LaMoO3 (Pnma) by the RPA on the spins' coupling (on r2SCAN+U's orbitals) => RPA ferromagnetic stabilization energy -134 meV per magnetic atom, RPA superexchange coupling across one anion -22.4 meV
chromium sulfide chloride (Pmmn) by the RPA on the spins' coupling (on r2SCAN+U's orbitals) (remark: too small to rank the orders) => RPA ferromagnetic stabilization energy 1 meV per magnetic atom